compound & system & functional & shortest C–Rh bond length between adsorbate and surface [Å] & shortest H–Rh bond length between adsorbate and surface [Å] & maximum C–H bond distance in the adsorbate [Å] \\
\hline
CH₂ adsorbed on the (111) face of rhodium after preadsorption of 1.9 C5H4CH3 groups per nm² & lateral cell area: 1.57 nm² & rev-vdW-DF2 & 2.02 & 1.80 & 1.21 \\